Computed values

orthorhombic Ca$_{2}$Si by SevenNet-0+D3(BJ) (machine-learned potential) (remark: without LO-TO splitting) -> highest zone-center phonon frequency 251 cm⁻¹
Li$_{6}$O$_{2}$ClI [P4/mmm] by MACE-MPA-0 (machine-learned potential) (remark: without LO-TO splitting) -> highest zone-center phonon frequency 556 cm⁻¹
titanium aluminum nitride Ti$_{4}$AlN$_{5}$ [R$\bar{3}$m] by MACE-MPA-0 (machine-learned potential) (remark: without LO-TO splitting) -> highest zone-center phonon frequency 712 cm⁻¹
As$_{3}$SbSeTe$_{5}$ [Cm] by PET-OMAD-S (machine-learned potential) (remark: without LO-TO splitting) -> highest zone-center phonon frequency 188 cm⁻¹